At the DFT-r2SCAN level, YScRuIn in P4mm shows a wavelength of the reflectance dip of 410 nm and a minimum reflectance of the dip of 45 %.
At the DFT-r2SCAN level, Ba₂Au₅Ge₂ in P4/mmm shows a wavelength of the reflectance dip of 450 nm and a minimum reflectance of the dip of 32 %.
At the DFT-r2SCAN level, Ta2NiGa3 in P63/mmc shows a wavelength of the reflectance dip of 660 nm and a minimum reflectance of the dip of 47 %.
At the DFT-r2SCAN level, 6H-CaAlSi shows a wavelength of the reflectance dip of 720 nm and a minimum reflectance of the dip of 36 %.